r2SCAN meta-GGA predicts that PdRhAs (space group P4/nmm, No. 129) has an average volume per atom of 15.5 Å3/atom.
GGA-PBEsol predicts that ordered Sn0.6Si0.4 (space group Imm2, No. 44) has a lowest optical phonon frequency at Γ (imaginary shown as negative) of 35.14 1/cm.
r²SCAN+SOC predicts that ordered La2GaSi1.5Ge1.5 (space group C2, No. 5) has a formation energy of -0.78 eV per atom.
DFT-LDA predicts that ordered SrBr0.5Cl1.5 (space group P-4m2, No. 115) (remark: doubtful) has an electron band mass of 0.65 m0.
DFT-LDA predicts that ordered Cs0.5Rb1.5TlAgTe2 (space group Pm, No. 6) has a formation energy of -0.61 eV per atom.
HSE06 hybrid DFT gives Cd2Zn3BeS4Se2 (space group P1, No. 1) a formation energy of -0.90 eV per atom.
BEEF-vdW gives InZnSr (space group C2/m, No. 12) an average volume per atom of 28.1 Å3/atom.
r2SCAN meta-GGA predicts that Cs3TaS2Se2 (space group Fmm2) (remark: doubtful) has a hole conductivity effective mass (directional harmonic mean) of 2.109 m0.